Calculated properties

According to r2SCAN, hexagonal NiSe (10-10) (t_film = 6.3 Å) has a workfunction of 5.20 eV.

According to PBE, the (010) surface plane of potassium antimonide KSb (space group P2_1/c) (t_film = 17.7 Å) has a workfunction of 3.18 eV.

As measured, TaC (Fm-3m) has a work function of 3.93 eV (298 K). At the r2SCAN+SOC level, WC-type TaC (11-20) (t_film = 7.6 Å) shows a workfunction of 4.03 eV.

According to r2SCAN, intermetallic Nb2W5 (001) (space group C2/m) (t_film = 10.5 Å) has a workfunction of 3.84 eV.

As measured, the (111) surface of W (Im-3m) has a work function of 4.39 eV (bcc, single crystal, (111) face). At the PBE level, the (111) surface of W (space group Im-3m) (4.6 Å film) (remark: doubtful) shows a workfunction of 4.01 eV.

At the PBE level, the (010) surface plane of zirconium tantalum carbide ZrTa2C3 (space group Immm) (t_film = 4.6 Å) shows a workfunction of 3.09 eV.

At the PBE level, intermetallic AgPdAl2 (110) (space group Fm-3m) (t_film = 8.9 Å) shows a workfunction of 4.49 eV.

According to PBEsol, the (110) surface of TiNiCuZn (space group P4mm) (4.3 Å film) has a workfunction of 4.33 eV.

According to PBEsol, Cr2SbTe (11-20) (space group P-6m2) (t_film = 4.0 Å) has a workfunction of 4.53 eV.

At the PBEsol level, a slab model of the (10-10) surface of intermetallic Ti2Ga (about 8 Å thick, with tin in place of the outermost gallium) shows a workfunction of 4.33 eV.

At the PBE level, the (11-20) surface of RuNi (space group R-3m) (6.6 Å film) shows a workfunction of 4.60 eV.

Experimentally, WSi2 (I4/mmm) has a work function of 4.7 eV (300 K). At the AM05 level, C11b WSi2 (101) (t_film = 9.0 Å) shows a workfunction of 4.91 eV.